Calculated properties

Crystal, System, Method, Remark, C_Q(¹⁷O) [MHz]
amorphous InGaZnO4 of low density (4.75 g/cm³), "O atom (bonded to 2 Ga and 1 Zn; 2.81 Å from the defect) at interstitial H (charge -1; as a hydroxyl; nearest metals Zn at 2.5 Å, In at 2.9 Å, Ga at 3.3 Å, Ga at 3.4 Å and Zn at 3.6 Å)", LAK on r2SCAN geometries, "such values missed their lab check; a learned potential made the glass; it may ionize in a larger cell; metals trap two of the electrons, and in HSE06 such forms are almost never as stable as charge +1", 5.15